DFT results

With HSE06 on r2SCAN geometries, we obtain for a Zn atom (bonded to 4 O; 2.69 Å from the defect) (the higher in coupling of 2 such) at interstitial H (charge -1; as H on metal; nearest metals Zn at 1.6 Å, Zn at 1.7 Å, Zn at 2.7 Å, Zn at 2.7 Å and Zn at 2.8 Å) in amorphous In-Zn oxide (In:Zn = 1:5) (remark: such values missed their lab check; a learned potential made the glass; usually not the lowest form at this charge) a ⁶⁷Zn quadrupolar coupling constant C_Q of -14.9 MHz.
With HSE06 on r2SCAN geometries, we obtain for a Zn atom (bonded to 4 O at 1.90 to 2.04 Å) in In-Ga-Zn oxide (amorphous, 1:3:2 metal atomic ratio) (sample 5, generated by quenching, no defect introduced) (remark: such values missed their lab check; a learned potential made the glass; the sign means little, as η is near 1) a ⁶⁷Zn quadrupolar coupling constant C_Q of 21.0 MHz.
With HSE06 on r2SCAN geometries, we obtain for a Zn atom (neighbours O at 1.84, 1.87 and 1.94 Å; nearest metal Ga at 2.71 Å; 2.36 Å from the defect) at an O vacancy (charge +2; the missing O was bonded to 1 In, 1 Ga and 1 Zn; nearest metals In at 2.3 Å, Zn at 2.4 Å, Ga at 2.7 Å, Zn at 2.9 Å and Zn at 3.5 Å) in amorphous InGaZnO4 of low density (4.75 g/cm³) (remark: such values missed their lab check; a learned potential made the glass; includes a lasting rearrangement of the glass) a ⁶⁷Zn quadrupolar coupling constant C_Q of 51.5 MHz and an electric field gradient asymmetry parameter of 0.55.
Calculations on a Zn atom (bonded to 5 O; 3.74 Å from the defect) at an O vacancy (charge +2; the missing O was bonded to 2 Ga and 1 Zn; nearest metals Ga at 1.8 Å, Zn at 2.0 Å, Ga at 2.7 Å, Zn at 3.0 Å and Zn at 3.5 Å) in In-Ga-Zn oxide (amorphous, 1:3:6 metal atomic ratio) with HSE06 on r2SCAN geometries (remark: such values missed their lab check; a learned potential made the glass; includes a lasting rearrangement of the glass) yield a ⁶⁷Zn quadrupolar coupling constant C_Q of 32.2 MHz.
Calculations on a Zn atom (bonded to 4 O at 1.89 to 2.02 Å) in In-Ga-Zn oxide (amorphous, 3:2:1 metal atomic ratio) (sample 2, generated by quenching, no defect introduced) with r2SCAN with semicore states (remark: such values missed their lab check; a learned potential made the glass; the sign means little, as η is near 1) yield a ⁶⁷Zn quadrupolar coupling constant C_Q of 17.7 MHz.
Calculations on a Zn atom (bonded to 5 O; to 4 O without the defect; 3.55 Å from the defect) at an O vacancy holding one H (charge -1; as H on metal; the missing O was bonded to 1 In, 1 Ga and 2 Zn; nearest metals Zn at 2.0 Å, Ga at 2.0 Å, In at 2.1 Å, Zn at 2.3 Å and Zn at 3.4 Å) in In-Ga-Zn oxide (amorphous, 1:1:2 metal atomic ratio) with HSE06 on r2SCAN geometries (remark: such values missed their lab check; a learned potential made the glass; it may ionize in a larger cell; metals trap two of the electrons, and in HSE06 such forms are almost never as stable as charge +1; the sign means little, as η is near 1) yield a ⁶⁷Zn quadrupolar coupling constant C_Q of 15.3 MHz.
With LAK on r2SCAN geometries, we obtain for a Zn atom (neighbours O at 1.95, 2.00 and 2.05 Å; H at 1.69 Å; nearest metal Zn at 2.93 Å; 1.69 Å from the defect) at interstitial H (charge -1; as H on metal; nearest metals Zn at 1.7 Å, In at 1.9 Å, Zn at 2.6 Å, Zn at 2.8 Å and Zn at 3.2 Å) in a-In-Zn-O (cation ratio In:Zn = 1:3) (remark: such values missed their lab check; a learned potential made the glass; usually not the lowest form at this charge) a ⁶⁷Zn quadrupolar coupling constant C_Q of 16.4 MHz and an electric field gradient asymmetry parameter of 0.87.
Calculations on a Zn atom (bonded to 4 O; 2.55 Å from the defect) at interstitial H (charge -1; as a hydroxyl; nearest metals In at 2.5 Å, Zn at 2.6 Å, Ga at 2.6 Å, In at 2.6 Å and In at 3.0 Å) in In-Ga-Zn oxide (amorphous, 2:1:1 metal atomic ratio) with DFT (r2SCAN) (remark: such values missed their lab check; a learned potential made the glass; it may ionize in a larger cell; metals trap two of the electrons, and in HSE06 such forms are almost never as stable as charge +1; includes a lasting rearrangement of the glass) yield a ⁶⁷Zn quadrupolar coupling constant C_Q of -11.0 MHz and an electric field gradient asymmetry parameter of 0.70.
With HSE06 on r2SCAN geometries, we obtain for a Zn atom (bonded to 4 O; 3.08 Å from the defect) at interstitial H (charge +1; as a hydroxyl; nearest metals Ga at 2.4 Å, Zn at 2.5 Å, Zn at 2.6 Å, Ga at 2.8 Å and Zn at 3.1 Å) in a-Ga-Zn-O (cation ratio Ga:Zn = 1:2) (remark: such values missed their lab check; a learned potential made the glass) a ⁶⁷Zn quadrupolar coupling constant C_Q of -19.1 MHz.
Calculations on a Zn atom (bonded to 4 O; 2.98 Å from the defect) at an O vacancy holding one H (charge +1; as H on metal; the missing O was bonded to 1 In, 1 Ga and 2 Zn; nearest metals Ga at 1.7 Å, In at 2.2 Å, Zn at 2.9 Å, Zn at 3.0 Å and Zn at 3.0 Å) in amorphous In-Ga-Zn oxide (In:Ga:Zn = 3:1:2) with HSE06 on r2SCAN geometries (remark: such values missed their lab check; a learned potential made the glass; includes a lasting rearrangement of the glass) yield a ⁶⁷Zn quadrupolar coupling constant C_Q of -19.6 MHz.
Calculations on a Zn atom (neighbours O at 1.94, 1.97, 2.00 and 2.00 Å; nearest metal Ga at 3.05 Å; 2.59 Å from the defect) at interstitial H (charge +1; as a hydroxyl; nearest metals Zn at 2.4 Å, In at 2.4 Å, Zn at 2.6 Å, Ga at 2.7 Å and Zn at 2.9 Å) in amorphous In-Ga-Zn oxide (In:Ga:Zn = 2:2:1) with DFT (r2SCAN) (remark: such values missed their lab check; a learned potential made the glass) yield a ⁶⁷Zn quadrupolar coupling constant C_Q of 25.1 MHz and an electric field gradient asymmetry parameter of 0.50.
Calculations on a Zn atom (bonded to 5 O; to 6 O without the defect; 3.30 Å from the defect) at an O vacancy (charge +2; the missing O was bonded to 1 In and 3 Zn; nearest metals Zn at 2.0 Å, Zn at 2.3 Å, In at 2.4 Å, Zn at 2.6 Å and Zn at 3.3 Å) in amorphous In-Ga-Zn oxide (In:Ga:Zn = 1:1:4) with DFT (r2SCAN) (remark: such values missed their lab check; a learned potential made the glass) yield a ⁶⁷Zn quadrupolar coupling constant C_Q of 16.7 MHz and an electric field gradient asymmetry parameter of 0.64.